DFT results

| Formula | Space group | Case | Functional | Result |
|---|---|---|---|---|
| S2 Sn1 | - | two-dimensional (2D) nanosheet, parallel-stacked bilayer, S on top of S | PBE+D3(BJ) | interlayer binding energy of the bilayer 0.187 J m-2 |
| Hf1 S2 Se2 Sn1 | P3m1 | - | rev-vdW-DF2 | harmonic average of the effective mass of holes over crystal directions 0.581 m0 |
| Co1 Fe1 Ni1 | Pmm2 | superlattice period 1 + 1 | PET-OMat-S (machine-learned potential) | ΔEf 0.02 eV atom⁻¹ |
| O3 Pb1 Zr1 | P4mm | - | PBEsol | harmonic average of the effective mass of holes over crystal directions 0.563 m0 |